HSE predicts that TlMnNpS4 [#11] has a calculated direct gap Eg^dir of 0.41 eV.
HSE gives ordered Sr0.5Ca0.5AgSb [#164] a calculated direct gap Eg^dir of 0.94 eV, a calculated Eg^SOC of 0.08 eV and a calculated Eg^dir (with SOC) of 0.73 eV.
r²SCAN+rVV10 predicts that LaAcS3 [Pnma] has a calculated direct gap Eg^dir of 1.48 eV and a calculated Eg^SOC of 1.46 eV.
HSE gives C11H14BrNO3 [#4] a calculated direct gap Eg^dir of 5.76 eV and a calculated Eg^SOC of 5.71 eV.
GW (G₀W₀@r²SCAN) predicts that beta-Li2SO4 [#14] has a calculated direct gap Eg^dir of 10.27 eV, a QP weight at the VBM of 0.82 and a renormalisation factor Z at the conduction-band minimum of 0.89.
HSE predicts that LiCuO2 [#12] has a calculated direct gap Eg^dir of 2.81 eV and a calculated Eg^SOC of 2.32 eV.
HSE gives C24H42As2Br2Pd [#2] a calculated direct gap Eg^dir of 3.36 eV and a calculated Eg^SOC of 3.21 eV.
HSE gives ilmenite KSbO3 a calculated direct gap Eg^dir of 4.84 eV, a calculated Eg^SOC of 4.64 eV and a calculated Eg^dir (with SOC) of 4.83 eV.